formula	symmetry	system	functional	remark	result
MgO (magnesium monoxide)	-	Zr substituting for Mg, global-minimum configuration found for each charge state	r2SCAN	not checked against measurements	donor level (0/+1) above Ev 5.08 eV; shift per unit pressure of the (+1/0) defect level measured from the valence band edge, ET − EV 6 meV/GPa; pressure coefficient of the energy separation from the (+1/0) level up to the CBM 55 meV/GPa
bulk InP (F-43m) in which 3.7% of the indium sites are occupied by magnesium (impurity density 7.3×10²⁰ cm⁻³)	-	neutral dopant repeated periodically, cell clamped at the dopant-free r2SCAN+rVV10 lattice, SO coupling ignored	LAK on r2SCAN geometries	not checked against measurements	E_VBM − EF of the pure host at equal hole concentration with a homogeneous compensating background charge 0.184 eV
otherwise H-terminated Ge(001)-2×1 with −1.5% in-plane strain	-	reaction Cl* + H* → HCl(g) (recombinative desorption; both atoms leave one Ge atom) with both atoms from the first of two neighbouring top atoms that aren't dimerised (GeH-Cl and GeH-H), surface cell area 2.48 nm²	r2SCAN+rVV10	-	ΔE_ZPE of activation -0.10 eV; ΔE_ZPE of the reaction, with the products at infinite separation -0.06 eV
gaseous V(vinyl)Cl3	-	name: trichloro(vinyl)vanadium	ωB97X-D3(BJ)	-	min. Hirshfeld spin on one Cl atom 0.01; maximum Hirshfeld Nα − Nβ on one Cl atom 0.03
S diffusion into the Ni/Si-terminated NiSi(111) surface	-	axes b < a < c, 1.3 S atoms/nm², from its most stable site on the surface to that up to 2.15 Å deep	RPBE on rescaled rev-vdW-DF2 geometries	not checked against measurements; the saddle leads to a state with a displaced host atom	effective barrier for the overall process, ZPE not included 4.27 eV
gas-phase dissociation GeCl2(NMe3) → GeCl2 + NMe3	-	-	B2GP-PLYP-D3(BJ)//ωB97X-D3(BJ)	not checked against measurements	0 K bond dissociation energy 1.24 eV
SiHF₃ adsorbate on the Si termination of hexagonal MoSi₂(10-11)	-	-	rev-vdW-DF2	this method missed its lab check	adsorbate binding energy (negative = attractive) -0.24 eV; formation energy referenced to gas-phase HF, SiH₄ and H₂ -4.15 eV
InGaZnO₄ (indium gallium zinc oxide)	P2/m	defect pair of an In monovacancy and N substituting for O, Ga and Zn ordered in rows, charge +2, on the In site with 6 O at 2.15 to 2.21 Å and the O site with 1 Ga at 1.94 Å and 3 In at 2.21 to 2.23 Å, atom: In with 6 O at 2.10 to 2.45 Å, 2.3 Å from the defect	r2SCAN	-	QTAIM atomic charge of In in the ground state 1.91 e; shift in the QTAIM atomic charge of In from its value in the defect-free crystal -0.03 e
amorphous In-Ga-Zn oxide (In:Ga:Zn = 2:1:1)	-	In atom (neighbours O at 2.04, 2.10, 2.11 and 2.18 Å; nearest metal Zn at 2.92 Å; 2.57 Å from the defect) at an O vacancy (charge +1; the missing O was bonded to 3 In and 1 Zn; nearest metals In at 2.1 Å, Zn at 2.2 Å, In at 2.2 Å, In at 2.6 Å and Ga at 3.3 Å)	HSE06 on r2SCAN geometries	not checked against measurements; a learned potential made the glass; it may ionize in a larger cell; this method's Ga and In couplings were 30 to 70% too small in two measured radicals; the isotropic part lacks core polarization; this form is never the stable one in HSE06	¹¹⁵In isotropic hyperfine coupling constant 261 MHz; principal ¹¹⁵In hyperfine coupling constant of least magnitude 257 MHz; intermediate-magnitude principal value of the ¹¹⁵In hyperfine tensor 258 MHz; largest-magnitude eigenvalue of the In-115 hyperfine matrix 266 MHz
gas-phase abstraction SiH(N(CH3)2)3 + H → Si(N(CH3)2)3 + H2	-	-	r2SCAN-D4//ωB97X-D3(BJ)	-	ΔrH(298 K) -56.0 kJ/mol
the aqueous conversion of [Zn(H3SiO4)2(H2O)3] (trigonal bipyramidal, singlet, ligand bound by 2 O, protonated at O ×6) to [Zn(H3SiO4)2(H2O)4] (octahedral, singlet, ligand bound by 2 O, protonated at O ×6)	-	balanced by liquid water; ligand, in any protonation state: silicate	PBE0-D3(BJ)/SMD//B3LYP-D4 with no outer waters	not checked against measurements	standard Gibbs free energy change at 25 °C 9.5 kJ/mol
amorphous In-Ga oxide (In:Ga = 1:1)	-	O atom (bonded to 2 In and 1 Ga; 3.38 Å from the defect) at interstitial H (charge -1; as a hydroxyl; nearest metals In at 2.7 Å, In at 2.7 Å, Ga at 2.9 Å, In at 3.0 Å and In at 3.0 Å)	r2SCAN	such values missed their lab check; a learned potential made the glass; metals trap two of the electrons, and in HSE06 such forms are almost never as stable as charge +1	C_Q(¹⁷O) 4.32 MHz; quadrupolar asymmetry parameter ηQ 0.64